First-principles data

1. an O vacancy holding one H in amorphous In-Ga-Zn oxide (In:Ga:Zn = 1:4:1), mean over sites: HSE06 (relaxed in HSE06) (remark: a learned potential made the glass; not checked against measurements) reaction energy per H atom for vacancy filling by H2 gas (negative if favourable), vacancy charge 0 empty and +1 filled, EF at the conduction band minimum -0.10 eV, reaction energy per H atom for vacancy filling by H2 gas (negative if favourable), vacancy charge +2 empty and +1 filled, EF at the conduction band minimum -0.87 eV
2. two H sitting in one O vacancy of amorphous Ga-Zn oxide having Ga:Zn = 1:2, site average: HSE06 (remark: a learned potential made the glass; not checked against measurements) reaction energy per H atom for vacancy filling by H2 gas (negative if favourable), vacancy charge 0 empty and 0 filled, EF at the conduction band minimum 0.01 eV, reaction energy per H atom for vacancy filling by H2 gas (negative if favourable), vacancy charge +2 empty and 0 filled, EF at the conduction band minimum -0.44 eV
3. two H sitting in one O vacancy of amorphous In-Zn oxide having In:Zn = 2:1, site average: HISS (remark: a learned potential made the glass; not checked against measurements) reaction energy per H atom for vacancy filling by H2 gas (negative if favourable), vacancy charge 0 empty and 0 filled, EF at the conduction band minimum 0.07 eV, reaction energy per H atom for vacancy filling by H2 gas (negative if favourable), vacancy charge +2 empty and 0 filled, EF at the conduction band minimum 0.25 eV
4. an O vacancy holding one H in amorphous In-Zn oxide (In:Zn = 5:1), mean over sites: HSE06 (relaxed in HSE06) (remark: a learned potential made the glass; not checked against measurements) reaction energy per H atom for vacancy filling by H2 gas (negative if favourable), vacancy charge +2 empty and +1 filled, EF at the conduction band minimum -0.02 eV, reaction energy per H atom for vacancy filling by H2 gas (negative if favourable), vacancy charge 0 empty and +1 filled, EF at the conduction band minimum -0.81 eV
5. an O vacancy holding one H in amorphous In2O3, mean over sites: DD-PBE0 (remark: a learned potential made the glass; not checked against measurements) reaction energy per H atom for vacancy filling by H2 gas (negative if favourable), vacancy charge 0 empty and +1 filled, EF at the conduction band minimum -0.48 eV, reaction energy per H atom for vacancy filling by H2 gas (negative if favourable), vacancy charge +2 empty and +1 filled, EF at the conduction band minimum -0.03 eV
6. an O vacancy holding two H in amorphous InGaZnO4 (cooled at 270 K/ps), mean over sites: HSE06 (remark: a learned potential made the glass; not checked against measurements) reaction energy per H atom for vacancy filling by H2 gas (negative if favourable), vacancy charge 0 empty and 0 filled, EF at the conduction band minimum 0.16 eV, reaction energy per H atom for vacancy filling by H2 gas (negative if favourable), vacancy charge +2 empty and 0 filled, EF at the conduction band minimum 0.11 eV
7. V_OH defect (one H inside an O vacancy) in a-In-Ga-Zn-O with In:Ga:Zn = 1:1:2, site average: HSE06 (remark: a learned potential made the glass; not checked against measurements) reaction energy per H atom for vacancy filling by H2 gas (negative if favourable), vacancy charge 0 empty and +1 filled, EF at the conduction band minimum -0.20 eV, reaction energy per H atom for vacancy filling by H2 gas (negative if favourable), vacancy charge +2 empty and +1 filled, EF at the conduction band minimum -0.56 eV
8. single H substituting for one O in amorphous Ga–Zn oxide of composition Ga:Zn = 1:5, 6-site average, local environment 1 Ga + 3 Zn: HSE06 (remark: a learned potential made the glass; not checked against measurements) reaction energy per H atom for vacancy filling by H2 gas (negative if favourable), vacancy charge 0 empty and +1 filled, EF at the conduction band minimum -0.22 eV, reaction energy per H atom for vacancy filling by H2 gas (negative if favourable), vacancy charge +2 empty and +1 filled, EF at the conduction band minimum -1.20 eV
9. an O vacancy holding one H in amorphous In-Ga oxide (In:Ga = 3:1), mean over sites: HISS (remark: a learned potential made the glass; not checked against measurements) reaction energy per H atom for vacancy filling by H2 gas (negative if favourable), vacancy charge 0 empty and +1 filled, EF at the conduction band minimum -0.39 eV, reaction energy per H atom for vacancy filling by H2 gas (negative if favourable), vacancy charge +2 empty and +1 filled, EF at the conduction band minimum -0.41 eV
10. an O vacancy holding one H in amorphous In-Ga-Zn oxide (In:Ga:Zn = 1:3:6), mean over sites: r2SCAN (remark: a learned potential made the glass; not checked against measurements) reaction energy per H atom for vacancy filling by H2 gas (negative if favourable), vacancy charge 0 empty and +1 filled, EF at the conduction band minimum -0.55 eV, reaction energy per H atom for vacancy filling by H2 gas (negative if favourable), vacancy charge +2 empty and +1 filled, EF at the conduction band minimum -0.44 eV
11. an O vacancy holding two H in amorphous In-Ga-Zn oxide (In:Ga:Zn = 2:1:3), mean over sites: r2SCAN (remark: a learned potential made the glass; not checked against measurements) reaction energy per H atom for vacancy filling by H2 gas (negative if favourable), vacancy charge 0 empty and 0 filled, EF at the conduction band minimum 0.19 eV, reaction energy per H atom for vacancy filling by H2 gas (negative if favourable), vacancy charge +2 empty and 0 filled, EF at the conduction band minimum 0.58 eV
12. V_OH defect (one H inside an O vacancy) in a-In-Ga-Zn-O with In:Ga:Zn = 1:1:4, site average: HISS (remark: a learned potential made the glass; not checked against measurements) reaction energy per H atom for vacancy filling by H2 gas (negative if favourable), vacancy charge 0 empty and +1 filled, EF at the conduction band minimum -0.16 eV, reaction energy per H atom for vacancy filling by H2 gas (negative if favourable), vacancy charge +2 empty and +1 filled, EF at the conduction band minimum -1.23 eV
13. V_OH defect (one H inside an O vacancy) in a-In-Ga-Zn-O with In:Ga:Zn = 2:3:1, site average: r2SCAN (remark: a learned potential made the glass; not checked against measurements) reaction energy per H atom for vacancy filling by H2 gas (negative if favourable), vacancy charge 0 empty and +1 filled, EF at the conduction band minimum -0.46 eV, reaction energy per H atom for vacancy filling by H2 gas (negative if favourable), vacancy charge +2 empty and +1 filled, EF at the conduction band minimum -0.21 eV
14. two H sitting in one O vacancy of amorphous In-Zn oxide having In:Zn = 1:2, site average: HISS (remark: a learned potential made the glass; not checked against measurements) reaction energy per H atom for vacancy filling by H2 gas (negative if favourable), vacancy charge 0 empty and 0 filled, EF at the conduction band minimum 0.26 eV, reaction energy per H atom for vacancy filling by H2 gas (negative if favourable), vacancy charge +2 empty and 0 filled, EF at the conduction band minimum -0.25 eV
15. an O vacancy holding one H in amorphous In-Ga oxide (In:Ga = 1:2), mean over 6 sites with 1 In + 2 Ga around the site: HSE06 (remark: a learned potential made the glass; not checked against measurements) reaction energy per H atom for vacancy filling by H2 gas (negative if favourable), vacancy charge 0 empty and +1 filled, EF at the conduction band minimum -0.15 eV, reaction energy per H atom for vacancy filling by H2 gas (negative if favourable), vacancy charge +2 empty and +1 filled, EF at the conduction band minimum -0.32 eV
16. V_OH defect (one H inside an O vacancy) in a-In-Ga-Zn-O with In:Ga:Zn = 3:1:2, 3-In environment, 3-site mean: HSE06 (remark: a learned potential made the glass; not checked against measurements) reaction energy per H atom for vacancy filling by H2 gas (negative if favourable), vacancy charge +2 empty and +1 filled, EF at the conduction band minimum -0.42 eV
17. V_OH defect (one H inside an O vacancy) in a-In-Ga-Zn-O with In:Ga:Zn = 3:1:1, site average: DD-PBE0 (remark: a learned potential made the glass; not checked against measurements) reaction energy per H atom for vacancy filling by H2 gas (negative if favourable), vacancy charge 0 empty and +1 filled, EF at the conduction band minimum -0.36 eV, reaction energy per H atom for vacancy filling by H2 gas (negative if favourable), vacancy charge +2 empty and +1 filled, EF at the conduction band minimum -0.47 eV
18. an O vacancy holding two H in amorphous In-Ga-Zn oxide (In:Ga:Zn = 4:1:1), mean over sites: HSE06 (remark: a learned potential made the glass; not checked against measurements) reaction energy per H atom for vacancy filling by H2 gas (negative if favourable), vacancy charge +2 empty and 0 filled, EF at the conduction band minimum 0.64 eV
19. two H sitting in one O vacancy of amorphous In-Zn oxide having In:Zn = 1:5, site average: HSE06 (remark: a learned potential made the glass; not checked against measurements) reaction energy per H atom for vacancy filling by H2 gas (negative if favourable), vacancy charge 0 empty and 0 filled, EF at the conduction band minimum 0.00 eV, reaction energy per H atom for vacancy filling by H2 gas (negative if favourable), vacancy charge +2 empty and 0 filled, EF at the conduction band minimum 0.15 eV
20. V_O-2H complex in a-InGaZnO with In:Ga:Zn = 2:1:1, site average: HSE06 (remark: a learned potential made the glass; not checked against measurements) reaction energy per H atom for vacancy filling by H2 gas (negative if favourable), vacancy charge 0 empty and 0 filled, EF at the conduction band minimum 0.24 eV, reaction energy per H atom for vacancy filling by H2 gas (negative if favourable), vacancy charge +2 empty and 0 filled, EF at the conduction band minimum 0.17 eV
21. single H substituting for one O in amorphous In–Ga oxide of composition In:Ga = 2:1, site average: HSE06 (remark: a learned potential made the glass; not checked against measurements) reaction energy per H atom for vacancy filling by H2 gas (negative if favourable), vacancy charge 0 empty and +1 filled, EF at the conduction band minimum -0.65 eV, reaction energy per H atom for vacancy filling by H2 gas (negative if favourable), vacancy charge +2 empty and +1 filled, EF at the conduction band minimum 0.07 eV
22. single H substituting for one O in amorphous In–Zn oxide of composition In:Zn = 1:1, 3-site average, local environment 2 In + 1 Zn: HSE06 (remark: a learned potential made the glass; not checked against measurements) reaction energy per H atom for vacancy filling by H2 gas (negative if favourable), vacancy charge 0 empty and +1 filled, EF at the conduction band minimum -0.36 eV, reaction energy per H atom for vacancy filling by H2 gas (negative if favourable), vacancy charge +2 empty and +1 filled, EF at the conduction band minimum -0.32 eV